[r²SCAN] Mg2Cd6S3Se5 in Cm, neutral Se_{S} center (site 3 of 3), 32-atom cell: mean outward shift of the defect site's first shell of neighbours = 0.079 Å, largest shift of a host atom = 0.101 Å
[GGA-PBEsol] CaCu3Si3GeO12 in R-3 (remark: doubtful): mean electron mass = 5.04 electron masses
[BEEF-vdW] Co3Al2B2 in Cmmm, (100) surface, 4.4 Å film (remark: doubtful: the cell's symmetry or starting geometry may have kept it from a lower structure): work function = 4.95 eV
[PET-MAD-S 1.6 (machine-learned potential)] Sc6Ga2N in Fm-3m (remark: without LO-TO splitting): top optical phonon = 505 cm⁻¹
[r²SCAN] Mn2CoSi in I4/mmm, neutral Co vacancy, 32-atom cell (remark: doubtful: the cell may not be fully relaxed): density of states within about 0.4 eV of the Fermi level = 0.597 states/eV per atom, net spin moment of the cell = 50.67 μB
[HSE06+D3] orthorhombic silicon(IV) selenide: calculated widest gap near the Fermi level = 2.961 eV, calculated gap between filled and empty levels = 2.961 eV [lab value: SiSe2 (phase not stated): band gap = 2.4 eV]
[HSE] HfTi2Ga2 in P4/mbm: bulk modulus = 129 GPa
[GW (G0W0@r2SCAN)] CaH2PbO2Br2 in Cm, S_{O} center (3-fold site), 1 in 8: calculated widest gap near the Fermi level = 4.425 eV, calculated gap between filled and empty levels = 4.425 eV
[GGA-PBEsol] Ba11Sr3 in C2/m, Ca substituting for Sr (12-fold site), 1 in 6: substitution energy = 0.05 eV
[r²SCAN] NbMnRu2 in P4/mmm, Ti_{Mn} center, 1 in 8: density of states within about 0.4 eV of the Fermi level = 0.489 states/eV per atom, spin polarisation near the Fermi level = 49.68 %, net spin moment of the cell = 28.68 μB, largest spin moment on one atom = 3.783 μB
[HSE] Sr2PbSnO6 in P21/c, (010) surface, 5.9 Å film: mean distance to the nearest neighbour = 2.095 Å, distance between the film's outermost nuclei = 5.032 Å, shortest distance between two atoms = 1.939 Å
[r2SCAN+D4] SrCaAg2As2 in P-3m1: calculated gap between filled and empty levels = 0.140 eV
[HSE] Zr3TaSe8, P_{Se} center (site 4 of 4) in a sheet, 6.25% P (remark: doubtful): work function = 5.04 eV
[MS-B86bl] Pt3Ag2 in P1, neutral V_{Pt} center (site 2 of 6), 30-atom cell, Pt-rich (remark: doubtful: it includes the strain energy of another functional's geometry): defect formation energy = 1.37 eV
[r²SCAN] InSb-IV in Cmcm, Si substituting for In (site 1 of 2), 1 in 12: density of states within about 0.4 eV of the Fermi level = 0.399 states/eV per atom
[r²SCAN] TlNi3O6 in C2/m: lowest optical phonon at the zone centre (negative if imaginary) = 32.16 cm⁻¹
[DD-RSH-CAM] Na3Ca3AlSb4 in P63mc: calculated widest gap near the Fermi level = 1.161 eV, calculated gap between filled and empty levels = 1.161 eV
[r²SCAN] Sr6SiSn2 in P-62m: lattice constant a = 8.734 Å, lattice constant c = 5.010 Å, density = 3.970 g/cm³, mean distance to the nearest neighbour = 3.420 Å, shortest distance between two atoms = 3.316 Å
[GGA-PBEsol] tetragonal palladous oxide, neutral F_{i} center, 32-atom cell, O-rich: defect formation energy = 0.00 eV
[GGA-PBEsol] WCrMn4 in F-43m, neutral W-on-Mn antisite, 24-atom cell: density of states within about 0.4 eV of the Fermi level = 1.306 states/eV per atom, spin polarisation near the Fermi level = -0.74 %, net spin moment of the cell = 0.608 μB, largest spin moment on one atom = 0.593 μB
[LDA] CoFe in Pm-3m, (110) surface, 9.9 Å film: work function = 5.24 eV
[GGA-PBEsol] Ba2NbIrO6 in Fm-3m: calculated widest gap near the Fermi level = 1.279 eV, calculated gap between filled and empty levels = 1.279 eV
[PET-OMat-S (machine-learned potential)] SrMgPd2Ga in I-4m2: elastic constant C44 = 23.90 GPa, Poisson's ratio (Hill average) = 0.366, longitudinal speed of sound in a polycrystal = 3.717 km/s, transverse speed of sound in a polycrystal = 1.710 km/s, elastic Debye temperature = 206.3 K
[GGA-PBEsol] V5RuGa2 in P-4m2, Fe substituting for V (site 1 of 2), 1 in 20: density of states within about 0.4 eV of the Fermi level = 0.901 states/eV per atom